α-As2Te3 (space group C2/m), Au substituting for Te (site 3 of 3), 1 in 18 by rVV10 -> substitutional energy 0.91 eV
monoclinic Ba₃In₂P₄ (space group C2/c), As-for-P substitution (site 1 of 2), 1 of 16 replaced by r2SCAN+D3(BJ) -> substitutional energy -0.18 eV
rhombohedral Mg₃Ag₄Al (space group R3̄m), neutral Ag monovacancy (next to 6 Ag, 1 Al and 7 Mg), pure-element reservoirs, 32-atom supercell by DFT-r2SCAN -> energy of formation 0.66 eV
NbPtGe (space group P21/m), (010) surface, 3.9 Å film by DFT-r2SCAN -> average DOS within approximately ±0.2 eV of the Fermi level 0.717 states/eV per atom
monoclinic Y₃Ru₄Bi (space group C2/m) by PBEsol+DMFT -> calculated bandgap 0.00 eV
triclinic InAl₃AsSb₃ (space group P1), neutral As on the Al site (site 1 of 3), 32 atoms per supercell by r2SCANh -> calculated widest gap in the density of states around EF 0.733 eV, calculated HOMO-LUMO energy gap ΔEHL 0.733 eV
tetragonal ScFe₄P₂ (space group P4₂/mnm) by PBEsol+DMFT -> highest long-lived on-site d-electron moment in the paramagnetic (PM) phase 0.961 Bohr magnetons, largest instantaneous d-electron local moment 1.995 Bohr magnetons
monoclinic Mn₂TiSe₄ (space group Cm) by DFT (LDA) (remark: doubtful: it includes the strain energy of another functional's geometry) -> E_f -0.63 eV/atom
rhombohedral CsAuF₆ (space group R3̄m) by DFT-PBEsol -> E_f -1.58 eV/atom
trigonal ZrNbCAs(112̄0) (space group P3̄m1), film 5.0 angstroms in thickness by DFT-HSE06 -> average DOS within approximately ±0.2 eV of the Fermi level 0.419 states/eV per atom
monoclinic Y₃Al₃In₂N₈ (space group P2/m) by DFT (LDA) (remark: doubtful: it includes the strain energy of another functional's geometry) -> E_f -1.16 eV/atom
hexagonal Ti₂Al(101̄0) (space group P6₃/mmc), film 11.7 angstroms in thickness by DFT-r2SCAN -> mean distance to the closest neighbouring atom 2.624 Å, distance between the top and bottom atomic planes of the slab 10.56 Å, smallest interatomic separation 2.596 Å
orthorhombic Ti₃Ru₃IrPt₂Sn₃ (space group Imm2) by DFT (LDA) (remark: doubtful: it includes the strain energy of another functional's geometry) -> E_f -0.56 eV/atom
tetragonal Fe₂PdPt₅ (space group I4/mmm) by DFT (LDA) (remark: not the ground state) -> E_f -0.13 eV/atom
Ge3SSeTe (space group Cm), (010) surface, 7.9 Å film by DFT-HSE06 -> CBM depth below vacuum 3.90 eV
cubic FrK₂As (space group Fm3̄m), Se-for-As substitution, 1 of 8 replaced by MS1 (remark: doubtful: it includes the strain energy of another functional's geometry) -> substitutional energy -0.74 eV